{"compound": "C14H12N2S4", "space_group": "P-1, triclinic", "method": "RS-DDH", "calculated energy band gap [eV]": 2.1}
{"compound": "Ba3Ag2Sb4", "space_group": "C2/m, monoclinic", "method": "HISS+SOC", "calculated energy band gap [eV]": 0.0}
{"compound": "NbSe", "space_group": "P-6m2, hexagonal", "method": "HSE06", "calculated energy band gap [eV]": 0.0}
{"compound": "Ba2MnS3", "space_group": "Pnma, orthorhombic", "system": "with the lattice vectors of Ba2ZnS3", "method": "GW (G0W0 from r2SCAN)", "calculated energy band gap [eV]": 2.3}
{"compound": "Ta2Co", "space_group": "I4/mcm, tetragonal", "system": "uniaxial [110] strain of +3%", "method": "HSE06", "calculated energy band gap [eV]": 0.0, "measured": "unstrained Ta2Co (C16, I4/mcm): band gap = 0 eV (a metal, no gap)"}
{"compound": "PbCd2SeTe2", "space_group": "P3m1, trigonal", "system": "P = 0.5 GPa", "method": "LDA", "remark": "doubtful: the result may owe much to the strain of another method's geometry", "calculated energy band gap [eV]": 0.2}
{"compound": "GaAs5Se6Te3", "space_group": "P3m1, trigonal", "method": "HSE06+D3(BJ)", "calculated energy band gap [eV]": 0.5}
{"compound": "Ag2Ga2Se3S", "space_group": "Fmm2, orthorhombic", "system": "with the lattice vectors of In2Ga2Se3S", "method": "HSE06", "remark": "doubtful: the cells may differ in a second way, such as a distortion that only some of them made, so their differences needn't come from the stated change", "calculated energy band gap [eV]": 1.2}
{"compound": "Cs4CdSc2Cl12", "space_group": "R-3m", "method": "HSE06", "calculated energy band gap [eV]": 5.0}
{"compound": "Sn3CdS4", "space_group": "Pm-3m", "method": "optB88-vdW", "calculated energy band gap [eV]": 0.0}
{"compound": "Ba2Au2Zn", "space_group": "C2/m, monoclinic", "system": "under biaxial strain of -1.6% in the (001) plane", "method": "HSE03", "calculated energy band gap [eV]": 0.0}
{"compound": "Pd6CuAuIn2", "space_group": "P-1, triclinic", "system": "under biaxial strain of +0.8% in the (001) plane", "method": "HSEsol+SOC", "calculated energy band gap [eV]": 0.0}